| Compound | Symmetry | Theory | Result |
|---|---|---|---|
| BaCo2O4 | P2_1/m | HSE06 | calculated min. direct gap 4.06 eV; density 6.21 g/cm³ |
| Gd(OH)2Br | P2_1/m | r2SCAN+rVV10 | calculated min. direct gap 3.88 eV |
| Y2NbSiN5 | P4/nmm | HSE06 | calculated min. direct gap 2.35 eV; density 5.19 g/cm³ |
| cesium strontium chloride (CsSrCl3) | Pnma | PBE | calculated min. direct gap 5.12 eV |